| formula | space group | theory | mean interatomic distance between tantalum and its 12 nearest neighbouring atoms [Å] |
|---|---|---|---|
| TaTiZnSi | Fmmm | GGA-PBEsol | 2.760 |